{"formula": "Cs3InAs2", "sg": "Ibam", "xc": "r2SCAN+rVV10", "computed least direct gap [eV]": 0.82}